With PET-OMat-S (machine-learned potential), we obtain for Al2PY (space group P6222, no. 180) an enthalpy of formation of -0.33 eV per atom.
With r²SCAN, we obtain for C3SiV4 (space group P63/mmc, no. 194) an enthalpy of formation of -0.61 eV per atom.
With SevenNet-l3i5+D3(BJ) (machine-learned potential), we obtain for Hf2N2O (space group P-1) an enthalpy of formation of -2.28 eV per atom.
Calculations on FeSi (space group Fm-3m, no. 225) with RPBE (remark: not the ground state) yield an enthalpy of formation of 0.29 eV per atom. As measured, FeSi (P213) has a formation enthalpy of -19 kcal/mol (298 K).
Calculations on Ge5Sn (space group R32, no. 155) with WC (remark: doubtful: it includes the strain energy of another functional's geometry) yield an enthalpy of formation of 0.26 eV per atom.
With PBE, we obtain for ordered In0.5Ga0.5P0.75As0.25 (space group Pm, no. 6) an enthalpy of formation of -0.29 eV per atom.
With MACE-MPA-0 (machine-learned potential), we obtain for NNb (space group P63mc, no. 186) an enthalpy of formation of -0.77 eV per atom. Experimentally, NNb (hexagonal) has a formation enthalpy of -55.9 kcal/mol, or -1.21 eV/atom (298 K).
Calculations on HfN6Zr5 (space group P2/m, no. 10) with PBEsol yield an enthalpy of formation of -1.93 eV per atom.
Calculations on CuGaS2 (space group P63/mmc) with PBEsol yield an enthalpy of formation of -0.39 eV per atom.
With vdW-DF-C09, we obtain for MnNi6Pt (space group P4/mmm, no. 123) (remark: doubtful: it includes the strain energy of another functional's geometry) an enthalpy of formation of -0.04 eV per atom.
With RPBE, we obtain for Sr2ZrSnO6 (space group Amm2) (remark: doubtful: it includes the strain energy of another functional's geometry) an enthalpy of formation of -2.63 eV per atom.
With LDA, we obtain for AlAsGa3N3 (space group P3m1, no. 156) an enthalpy of formation of -0.63 eV per atom.
Calculations on ScSbSTe2 (space group R3m) with r²SCAN (remark: doubtful: it includes the strain energy of another functional's geometry) yield an enthalpy of formation of -0.88 eV per atom.
Calculations on CoPtSi2 (space group Pmc21, no. 26) with r²SCAN (remark: doubtful: it includes the strain energy of another functional's geometry) yield an enthalpy of formation of -0.59 eV per atom.
Calculations on Hf2O6Ti (space group P-3m1, no. 164) with PBE (remark: doubtful: it includes the strain energy of another functional's geometry) yield an enthalpy of formation of -3.26 eV per atom.
With PBEsol, we obtain for ordered In0.75Ga0.25P (space group R3m, no. 160) an enthalpy of formation of -0.23 eV per atom.